NiSi2/Si(110) metal-semiconductor junction, with Ge segregation; r2SCAN with HSE06 band edges (remark: this method failed its lab check); Schottky barrier to the conduction band 0.45 eV; Schottky barrier to the valence band 0.67 eV
Na/BAs(110) metal-semiconductor junction; r2SCAN with HSE06 band edges (remark: this method failed a lab check: a barrier's change between two contacts on one III–V crystal; this method failed a lab check: a barrier's change between two nitrides or other such compounds on Si or Ge); Schottky barrier to the conduction band 1.29 eV; Schottky barrier to the valence band 0.48 eV
ZrIr3 on GaSb(110); r2SCAN with HSE06 band edges (remark: this method failed its lab check); Schottky barrier to the conduction band 0.50 eV; Schottky barrier to the valence band 0.04 eV
fcc Ag(111)/orthorhombic GeSe(100) stack; r2SCAN+rVV10 with HSE06 band edges (remark: this method failed a lab check: a barrier's change between two metals on one substrate); Schottky barrier to the conduction band 0.65 eV; Schottky barrier to the valence band 0.68 eV
I4/mcm CuAl2(110) on F-43m GaSb(110); r2SCAN+rVV10 with HSE06 band edges (remark: this method failed a lab check: a barrier's change between two metals on one substrate); Schottky barrier to the conduction band 0.36 eV; Schottky barrier to the valence band 0.26 eV
hexagonal VB2(10-11)/α-Cr2O3(10-11) stack; r2SCAN+rVV10 with HSE06 band edges (remark: this method failed a lab check: a barrier's change between two metals on one substrate); Schottky barrier to the conduction band 2.04 eV; Schottky barrier to the valence band 2.50 eV
Pm-3m LaPb3(100) on P-31m BaSb2O6(10-12); r2SCAN+rVV10 with HSE06 band edges (remark: this method failed a lab check: a barrier's change between two metals on one substrate); Schottky barrier to the conduction band 0.30 eV; Schottky barrier to the valence band 4.57 eV
ScPd/AlN(10-10) metal-semiconductor junction; r2SCAN with HSE06 band edges (remark: this method failed its lab check); Schottky barrier to the conduction band 2.75 eV; Schottky barrier to the valence band 2.85 eV